Formula	Case	Method	Remark	Dissolution energy (referenced to the free gas, negative if favorable) [eV]	E_sol(with ZPE) − E_sol(without ZPE) [eV]
amorphous GeSe	one He atom, at one cell's lowest site, centred 2.96 Å from the nearest atom of the undisturbed glass, closest contact He to Se 3.08 Å	r2SCAN+rVV10	not checked against measurements; a learned potential made the glass	0.06	0.03